gaseous SeCl(NHtBu), name: (tert-butylamido)chloroselenium | ωB97M-V//ωB97X-D3(BJ) | Se 4p component of the MO hosting the attached electron after dissociation of the anion 45 % | N 2p component of the MO hosting the attached electron after dissociation of the anion 36 % | Cl 3p component of the MO hosting the attached electron after dissociation of the anion 12 % | C 2p component of the MO hosting the attached electron after dissociation of the anion 4 % | RMS radius of the excess-electron orbital in the fragmented anion 2.1 angstrom